Calculated properties

With HSE06-D3(BJ)//r2SCAN+rVV10, we obtain for the reaction [C4H9S]* + InMe3 → Me* + [C4H9S]InMe2 (InMe3 = trimethylindium) at a full inhibitor layer of butanethiol (bound by BuSH + OH* → C4H9S* + H2O; 3.3 per nm²) on amorphous HfO₂ with 6.7×10¹⁴ OH/cm² (A = 1.19 nm² per cell) (remark: not checked against measurements; from a constrained structure, not a true saddle; one patch of a glass that a learned potential made; the products lie above the transition state) a transition-state level, with the zero of energy at the separated reactants of -0.11 eV. With r2SCAN+rVV10, we obtain for the reaction F* + Hf(NEtMe)4 → NEtMe* + HfF(NEtMe)3 (Hf(NEtMe)4 = tetrakis(ethylmethylamido)hafnium) on amorphous SiO2 with 4.1 F per nm² (1.45 nm² cell) (remark: one patch of a glass that a learned potential made; the slab has a lower form) a Hf–F separation at the saddle point for the bond that forms of 2.08 Å, a N–Si separation at the saddle point for the bond that forms of 1.79 Å, a F–Si separation at the saddle point for the bond that breaks of 2.15 Å, a Hf–N separation at the saddle point for the bond that breaks of 2.52 Å, a TS imaginary frequency (lower bound) of 49 cm⁻¹ and a ZPE correction to the transition-state energy, relative to the separated reactants of 0.13 eV. With optB88-vdW//r2SCAN+rVV10, we obtain for the reaction C4H9S* → C4H9* + S* at a full inhibitor layer of butanethiol (bound by BuSH → C4H9S* + ½ H2; 5.9 per nm²) on bare Cu(100) (1.01 nm² cell) (remark: r2SCAN+rVV10 missed its lab check on layers' densities and losses) a reaction barrier of 0.89 eV. Calculations on MoO2Cl2 adsorbed on a full inhibitor layer of butylsilane (bound by SiH3(nBu) → SiC4H11* + ½ H2; 5.6 per nm²) on clean TiN (100) facet (A = 1.78 nm² per cell) with rev-vdW-DF2//r2SCAN+rVV10 (remark: not checked against measurements; it binds more strongly between the inhibitors) yield a molecular E_ads, negative for exothermic adsorption of -0.26 eV. With r2SCAN+rVV10, we obtain for H2 adsorbed on disordered RuO2 layer on Ru(0001), with 3.8 OH per nm² (a model of ruthenium's native oxide), carrying the product of O-H* + MoOF4 → O-MoOF3* + HF (A = 1.57 nm² per cell) (remark: one patch of a glass that a learned potential made) a d_min(H_molecule–Ru_surface) of 2.89 Å and a net Bader charge on the adsorbed molecule of 0.01 e. Calculations on HfCl4 adsorbed on β-Si₃N₄(0001) covered with Cl (6.0 nm⁻²) and NH (6.0 nm⁻²) (at a gas pressure of 10 Pa, in a 1.50 nm² simulation cell) with transition-state theory on optB88-vdW//r2SCAN+rVV10 (remark: not checked against measurements) yield a log10(equilibrium coverage) of the molecularly adsorbed species at 250 °C, as a fraction of sites and with reactions neglected of -8.9. With transition-state theory on rev-vdW-DF2//r2SCAN+rVV10, we obtain for tricarbonyl(trimethylenemethane)ruthenium adsorbed on a full inhibitor layer of butanoic acid (bound by nPrCOOH → C4H7O2* + ½ H2; 6.3 per nm²) on clean (0001) surface of ruthenium (at a gas pressure of 10 Pa, in a 1.57 nm² simulation cell) (remark: not checked against measurements; with estimated vibrations) a log10(equilibrium coverage) of the molecularly adsorbed species at 250 °C, as a fraction of sites and with reactions neglected of -11.6. With transition-state theory on rev-vdW-DF2//r2SCAN+rVV10, we obtain for the reaction [C6H6N]* + HfI4 → I* + [C6H6N]HfI3* at a full inhibitor layer of aniline (bound by aniline → C6H6N* + ½ H2; 2.7 per nm²) on clean (110) surface of tungsten (at a gas pressure of 10 Pa, in a 1.48 nm² simulation cell) (remark: not checked against measurements; from a constrained structure, not a true saddle; the product can fall back, so it assumes a further step that takes 1 s; the top may be a constrained point on the way into the layer; with estimated vibrations) a log10 of the net rate per site in s⁻¹ at 150 °C, ignoring competing reactions of 0.4, a log10 of the net rate per site in s⁻¹ at 250 °C, ignoring competing reactions of -2.4 and a log10 of the net rate per site in s⁻¹ at 350 °C, ignoring competing reactions of -4.3. With transition-state theory on optB88-vdW//r2SCAN+rVV10, we obtain for the reaction Si-H* + RuO4 → Si-(RuO4·H)* on Si(100)-(2×1), with one NH2 and one H on each dimer, and every NH2 on the same side of the row (1.18 nm² cell, gas at 10 Pa) (remark: r2SCAN+rVV10 missed its lab check on sticking probabilities; a lower path may exist; a lower, reacted state exists; an electron probably moves on adsorption) a log10 of the net rate per site in s⁻¹ at 150 °C, ignoring competing reactions of 4.3, a log10 of the net rate per site in s⁻¹ at 250 °C, ignoring competing reactions of 4.3, a log10 of the net rate per site in s⁻¹ at 350 °C, ignoring competing reactions of 4.2 and a log10 of the net rate per site in s⁻¹ at 450 °C, ignoring competing reactions of 4.2. With optB88-vdW//r2SCAN+rVV10, we obtain for the reaction O-[C8H11O2Si]* + MoCl5 → O-MoCl4* + [C8H11O2Si]Cl at a full inhibitor layer of trimethoxy(phenyl)silane (bound by SiPh(OMe)3 + H* → SiC8H11O2* + CH4O; 1.8 per nm²) on amorphous Al₂O₃ with 7.2×10¹⁴ OH/cm² (A = 1.11 nm² per cell) (remark: not checked against measurements; a product has no bond to the surface, and might desorb; one patch of a glass that a learned potential made; the slab has a lower form) a reaction energy with the products still adsorbed, referenced to the separated reactants of -1.21 eV. Calculations on MoO2Cl2 adsorbed on a full inhibitor layer of benzoic acid (bound by PhCOOH → C7H5O2* + ½ H2; 2.0 per nm²) on bare Mo(110) (1.54 nm² cell) with transition-state theory on optB88-vdW//r2SCAN+rVV10 (remark: not checked against measurements; with estimated vibrations) yield an Arrhenius activation energy E_a,des for desorption of the intact molecule, T = 400 °C of 1.79 eV, a 250 °C rate constant for desorption as the intact molecule, as log10(k/s⁻¹) of 0.9, a 400 °C rate constant for desorption as the intact molecule, as log10(k/s⁻¹) of 4.8 and a 550 °C rate constant for desorption as the intact molecule, as log10(k/s⁻¹) of 7.2. Calculations on the reaction O-H* + Mo(MeCp)(CO)2(NO) → O-Mo(CO)2(NO)* + MeCpH (Mo(MeCp)(CO)2(NO) = dicarbonyl(methylcyclopentadienyl)(nitrosyl)molybdenum) on native oxide of molybdenum, modeled as amorphous MoO₃ with 4.1 OH per nm² (A = 1.46 nm² per cell) with r2SCAN+rVV10 (remark: one patch of a glass that a learned potential made) yield a net Bader charge of the reacting O atom at the TS of -1.08 e, a net Bader charge of the reacting H atom at the TS of 0.42 e and a net Bader charge of the reacting Mo atom at the TS of 1.80 e.